First-principles data

Zr2Fe3Al (P63/mmc) / r2SCAN / Zr 4d partial density of states at the Fermi level per eV per Zr atom: 0.60 / Fe 3d partial density of states at the Fermi level per eV per Fe atom: 0.47 / Al 3p partial density of states at the Fermi level per eV per Al atom: 0.34
Au7Sn3 (C2/m) / r2SCAN / ρλ along the worst axis: 15.5 ×10⁻¹⁶ Ω m²